| Compound | Symmetry | System | Method | Remark | Result | experiment |
|---|---|---|---|---|---|---|
| ordered Hf0.25Zr0.75O2 | Amm2, #38 | neutral oxygen monovacancy (V_O) (site 1 of 6), 24-atom cell, from the pure elements | PBEsol | - | defect formation energy 6.13 eV | - |
| hcp iridium | - | substitutional manganese (Mn_Ir), 2.78% Mn | PBE | - | lattice constant a 2.747 Å; lattice constant c 4.443 Å; mean distance from the doped site to its 12 nearest neighbours 2.716 Å; change in volume per atom -0.434 % | - |
| K2SbNbO6 | Pmm2, #25 | neutral antimony monovacancy (V_Sb), 40-atom cell | WC | - | calculated widest gap near the Fermi level 1.280 eV; calculated gap between filled and empty levels 0.000 eV | - |
| (311)-oriented face-centered cubic elemental magnesium surface | - | 9.5 Å film | PBEsol | - | density of states within about 0.2 eV of the Fermi level 0.517 states/eV per atom | - |
| NiAl (nickel monoaluminide) | P4/mmm, #123 | iron on the nickel site (Fe_Ni), under -1% of biaxial strain in the (001) plane, 1 in 16 | PBE | - | density of states within about 0.4 eV of the Fermi level 0.469 states/eV per atom | - |
| SnHfSi2O8 | Immm, #71 | - | TASK | - | mean electron mass 0.41 m_e | - |
| In2SSe2 | - | lead on the indium site (Pb_In) (next to 1 S and 3 Se) in a sheet, 25% Pb | r²SCAN | doubtful | work function 5.97 eV | - |
| ordered Ba0.5Sr0.5ZrO3 | Fm-3m, #225 | - | RPBE | - | mean electron mass 0.53 m_e | - |
| ZnPd | - | (101) surface slab, about 9 Å thick, with Hg for the outermost Zn | PBE | - | mean distance to the nearest neighbour 2.642 Å; height between the outermost atoms 7.904 Å; distance from a replaced site to the nearest atom of the rest of the film 2.799 Å | - |
| (100)-oriented ordered In0.75Ga0.25Te0.5Se0.5 surface | C2, #5 | 8.1 Å film | PBEsol | doubtful: the cells may differ in a second way, such as a distortion that only some of them made, so their differences needn't come from the stated change | calculated smallest direct gap 0.829 eV | - |
| ordered In0.75Ga0.25Se | Cm, #8 | 2D sheet, 2 layers | SevenNet-0+D3(BJ) (machine-learned potential) | - | cleavage energy 0.29 J/m2 | - |
| (11-20)-oriented NbAlN2 surface | R-3m, #166 | 4.3 Å film | PET-MAD-S 1.6 (machine-learned potential) | - | surface energy 2.96 J/m2 | - |
| (11-20)-oriented Al3NPAs surface | P3m1, #156 | 7.3 Å film | rSCAN | doubtful: it includes the strain energy of another functional's geometry | surface energy 0.40 J/m2 | - |
| (010)-oriented NiPdSi2 surface | Pmc2_1, #26 | 17.8 Å film | AM05 | - | calculated band gap 0.00 eV | - |
| zinc-blende GaP | F-43m | (110) surface, 5.8 Å film | revPBE | - | calculated band gap 0.41 eV | GaP (F-43m): band gap 2.24 eV (p-type) |
| LiGaS2 | Pna21 | (010) surface, 7.9 Å film | LDA | doubtful: it includes the strain energy of another functional's geometry | surface energy 0.61 J/m2 | - |
| Al2TiRu3 | P-3m1, #164 | - | LDA | doubtful: it includes the strain energy of another functional's geometry | energy of mixing from RuAl and RuTi in the Pm-3m structure -47.79 meV/atom | - |
| (010)-oriented ordered W0.25Mo0.75 surface | Cmmm, #65 | 11.1 Å film | EAM (force field) | - | surface energy 2.27 J/m2 | - |
| HfZrN | Pmn21 | (100) surface, 4.9 Å film | PBE | - | mean distance to the nearest neighbour 2.120 Å; distance between the film's outermost nuclei 3.182 Å; shortest distance between two atoms 2.060 Å | - |
| (10-10)-oriented δ′-niobium(III) nitride surface | - | 10.2 Å film | PBEsol | - | work function 3.77 eV | NbN (phase not stated): work function 3.92 eV |
| (100)-oriented ordered Ta0.5Nb0.5Te4 surface | P422, #89 | 13.3 Å film | PBE | - | mean distance to the nearest neighbour 2.900 Å; distance between the film's outermost nuclei 10.76 Å; shortest distance between two atoms 2.865 Å | - |
| W3VGe2Si6 | C2/m, #12 | - | PBEsol | - | density of states within about 0.4 eV of the Fermi level 0.256 states/eV per atom | - |
| CrMo3N4 | P-6m2, #187 | carbon on the nitrogen site (C_N) (next to 6 Mo), 1 in 16 | PBE | doubtful | density of states within about 0.4 eV of the Fermi level 0.537 states/eV per atom | - |
| TaSi2 (tantalum disilicide) | P3_212, #153 | arsenic on the silicon site (As_Si), 1 in 18 | r²SCAN | - | density of states within about 0.4 eV of the Fermi level 0.282 states/eV per atom | - |